Calculated properties

* monoclinic Sn(NH2)2F2 in C2/m, conduction-band electrons: r²SCAN + spin-orbit coupling S (600 K, doping 1e+18 cm⁻³) -475 μV K⁻¹, S (600 K, doping 1e+19 cm⁻³) -280 μV K⁻¹, S (600 K, doping 1e+20 cm⁻³) -111 μV K⁻¹